First-principles data

Crystal; Space group; Functional; Result
TiRhPtGa; I-4m2; r2SCAN; "nearest neighbours (Rh–Ga) 2.70 Å; nearest neighbours (Ti–Pt) 2.70 Å; nearest neighbours (Ti–Rh) 2.70 Å"
Tl3CaPu2S6; C2/m; r2SCAN+rVV10; "nearest neighbours (Pu–S) 2.73 Å; nearest neighbours (Ca–S) 2.82 Å; nearest neighbours (Tl–S) 3.18 Å"
Cs4TlMn3Br12; Im-3m; r2SCAN+U+rVV10; "nearest neighbours (Mn–Br) 2.57 Å; nearest neighbours (Tl–Br) 2.90 Å; nearest neighbours (Cs–Br) 3.87 Å"
Y5GaSe5; C2/m; r2SCAN+rVV10; "nearest neighbours (Y–Se) 2.82 Å; nearest neighbours (Y–Ga) 2.83 Å"